DFT results

When Ir4Nb3Zn (P4/mmm) is calculated with DFT (PBEsol), the cell volume per atom is 15.1 Å3/atom.